DFT results

Task: estimate the DFT-PBEsol result for MgRuO4 (I41/a) (remark: doubtful).
Answer: cell volume per atom 10.5 Å³/atom